unsupported (110) nanosheet comprising 6 cationic layers of t-HfO₂ (P42/nmc), indexed on a 3.6 × 3.6 × 5.2 Å cell, at +1.5% biaxial strain, bare, held to its symmetry | r2SCAN+rVV10 (remark: this method missed its lab check; keeps its phase only while its symmetry is held) | deviation of the cation interplanar spacing d_1,2 from its bulk value (planes indexed from the surface, averaged over the two film surfaces) 2.2 % | deviation of the cation interplanar spacing d_2,3 from its bulk value (planes indexed from the surface, averaged over the two film surfaces) 1.1 % | deviation of the cation interplanar spacing d_3,4 from its bulk value (planes indexed from the surface, averaged over the two film surfaces) 0.6 %
M-phase (P21/c) Hf₀.₅Zr₀.₅O₂ (1̄11) film with 8 layers of metal ions and vacuum on both sides, Hf and Zr in alternate planes, with 4 × (O replaced by 2 F) on each face per 44 Å² cell | r2SCAN+rVV10 (remark: not checked against measurements) | (d_1,2 − d_bulk)/d_bulk for cation planes numbered from the face with higher E_vac 3.9 % | (d_2,3 − d_bulk)/d_bulk for cation planes numbered from the face with higher E_vac -0.1 % | (d_3,4 − d_bulk)/d_bulk for cation planes numbered from the face with higher E_vac 0.1 % | (d_4,5 − d_bulk)/d_bulk for cation planes numbered from the face with higher E_vac 0.0 % | (d_5,6 − d_bulk)/d_bulk for cation planes numbered from the face with higher E_vac 0.1 % | (d_6,7 − d_bulk)/d_bulk for cation planes numbered from the face with higher E_vac 0.1 %
a free-standing (101) film of 8 cation layers cut from polar orthorhombic (Pca21) ZrO2, polar axis c, with 4 H2O taken up on each face per 37 Å² cell | r2SCAN+rVV10 (remark: not checked against measurements; it may have no barrier to the lower form; only metastable) | (d_1,2 − d_bulk)/d_bulk for cation planes numbered from the +P face -6.1 % | (d_2,3 − d_bulk)/d_bulk for cation planes numbered from the +P face 2.3 % | (d_3,4 − d_bulk)/d_bulk for cation planes numbered from the +P face 1.5 % | (d_4,5 − d_bulk)/d_bulk for cation planes numbered from the +P face 0.7 % | (d_5,6 − d_bulk)/d_bulk for cation planes numbered from the +P face 1.2 % | (d_6,7 − d_bulk)/d_bulk for cation planes numbered from the +P face 0.7 %